Simulation summary

## MoNb3TmS8 [P6_3/mmc]
r²SCAN results
density: 5.12 g/cm³
energy above competing phases: -19 meV/atom

## BaK2O2 [P-3m1]
r2SCAN+rVV10 results
density: 3.96 g/cm³
cohesive energy: 3.77 eV/atom

## Zn4Cd11AgTe15Br [Cm], no spin
HSEsol results
density: 5.77 g/cm³

## Cd2Rh3Sc2 [I4/mmm]
r²SCAN results
density: 8.65 g/cm³
energy above competing phases: 37 meV/atom
cohesive energy: 4.49 eV/atom
states at Fermi level: 0.32 per eV per atom

## V3Al2O8 [P4_32_12]
r²SCAN results
density: 4.12 g/cm³
energy above competing phases: 72 meV/atom
cohesive energy: 6.22 eV/atom

## Ti3Sc2C4 [C2/m]
r²SCAN results
density: 4.21 g/cm³
energy above competing phases: 42 meV/atom
cohesive energy: 6.65 eV/atom
states at Fermi level: 0.37 per eV per atom

## Ru2Ba10O13 [Cmmm]
r²SCAN results
density: 6.27 g/cm³
cohesive energy: 5.25 eV/atom
states at Fermi level: 0.062 per eV per atom

## Sr12GeAs3N4 [Pm]
r²SCAN results
density: 4.40 g/cm³
energy above competing phases: 18 meV/atom
cohesive energy: 3.64 eV/atom
states at Fermi level: 0.40 per eV per atom

## Zr2Sc3KS6 [R-3m]
r²SCAN results
density: 3.90 g/cm³
energy above competing phases: 116 meV/atom
cohesive energy: 5.39 eV/atom
states at Fermi level: 0.49 per eV per atom

## CoB [Pnma]
r²SCAN results
density: 7.67 g/cm³
cohesive energy: 5.75 eV/atom
states at Fermi level: 0.114 per eV per atom
experiment: density = 7.25 g/cm³ (single crystal, 291 K, specific gravity)

## Bi2In13Se21 [R-3]
r2SCAN+rVV10 results
density: 6.24 g/cm³
energy above competing phases: 40 meV/atom
cohesive energy: 3.28 eV/atom
states at Fermi level: 0.24 per eV per atom

## CdIn2S4 [Imma]
r²SCAN results
density: 4.80 g/cm³
energy above competing phases: 53 meV/atom
cohesive energy: 3.29 eV/atom
experiment: CdIn2S4 (Fd-3m): density = 5 g/cm³

## Nb4Ba4Cs5O16 [Cmcm]
r2SCAN+rVV10 results
density: 5.30 g/cm³
energy above competing phases: 38 meV/atom
cohesive energy: 5.75 eV/atom
states at Fermi level: 0.06 per eV per atom

## DyNaO2 [C2/c]
r2SCAN+rVV10 results
density: 6.74 g/cm³
energy above competing phases: -128 meV/atom

## GaTi4Ge [P-6]
revTPSS results
density: 5.74 g/cm³
states at Fermi level: 0.79 per eV per atom

## MgKSb [P4/nmm]
r²SCAN results
density: 3.21 g/cm³
energy above competing phases: -125 meV/atom
cohesive energy: 2.45 eV/atom

## InMg2LiO4 [I4/mmm]
r2SCAN+rVV10 results
density: 4.92 g/cm³
energy above competing phases: 25 meV/atom
cohesive energy: 4.90 eV/atom

## Nb2Ni5Na4O12 [P2]
r2SCAN+U results
density: 5.10 g/cm³
energy above competing phases: 91 meV/atom

## Sn3Zr2Hf4N4 [P3m1]
r²SCAN results
density: 10.50 g/cm³
energy above competing phases: 102 meV/atom
states at Fermi level: 0.31 per eV per atom

## MgPbO3 [R-3]
r²SCAN results
density: 7.61 g/cm³
cohesive energy: 4.38 eV/atom

## Nd4La2SiTe5 [P-3m1]
rev-vdW-DF2 results
density: 6.64 g/cm³
energy above competing phases: 65 meV/atom
states at Fermi level: 0.47 per eV per atom

## Cu3O4 [C2/m]
r2SCAN+U+rVV10 results
density: 5.92 g/cm³
states at Fermi level: 0.161 per eV per atom

## Al4Ge3O12 [I222]
r²SCAN results
density: 4.65 g/cm³
energy above competing phases: 48 meV/atom
cohesive energy: 5.73 eV/atom

## Cs2Ba4Ag2Au21 [C2/m]
r²SCAN results
density: 11.98 g/cm³
energy above competing phases: 51 meV/atom
cohesive energy: 3.41 eV/atom
states at Fermi level: 0.43 per eV per atom

## NdY2Ta3O12 [C2/c]
r²SCAN results
density: 7.73 g/cm³
energy above competing phases: 8 meV/atom

## Zn(NH2)2 [I-43m]
r²SCAN results
density: 1.96 g/cm³
energy above competing phases: 21 meV/atom
cohesive energy: 3.25 eV/atom
experiment: Zn(NH2)2 (phase not stated): density = 2.13 g/cm³ (298 K, amorphous powder)

## Mo2Rb3O8 [C2/m]
r2SCAN+U results
density: 3.86 g/cm³
energy above competing phases: 83 meV/atom

## ZrMgCl6 [P-31c]
r2SCAN+rVV10 results
density: 2.68 g/cm³
energy above competing phases: -9 meV/atom
cohesive energy: 4.15 eV/atom

## NaY2Rh2O7 [Cmc21]
r2SCAN+rVV10 results
density: 6.02 g/cm³
energy above competing phases: 99 meV/atom
cohesive energy: 5.72 eV/atom

## KHf8C2N8 [Pm], no spin
r²SCAN results
density: 9.95 g/cm³
cohesive energy: 7.20 eV/atom
states at Fermi level: 0.084 per eV per atom

## Ti3Y2O9 [Pnma]
r²SCAN results
density: 4.63 g/cm³
energy above competing phases: 31 meV/atom
cohesive energy: 6.97 eV/atom

## Cr4PaC4 [I4/m]
r²SCAN results
density: 8.18 g/cm³
energy above competing phases: -42 meV/atom
cohesive energy: 5.83 eV/atom
states at Fermi level: 0.52 per eV per atom